| Crystal | Symmetry | Method | Volumetric mass density [g/cm³] | E$_{compound}$ − E$_{competing}$ phases [meV per atom] | Cohesive energy (E$_{coh}$) [eV per atom] | Density of states at the Fermi level [per eV per atom] |
|---|---|---|---|---|---|---|
| Ge$_{4}$Y$_{2}$Zr$_{3}$ | P2$_{1}$/c, no. 14 | r²SCAN | 6.53 | -29 | 5.52 | 0.61 |
| PtRu$_{63}$ | Fmm2, no. 42 | r²SCAN | 12.60 | 2 | 6.29 | 0.73 |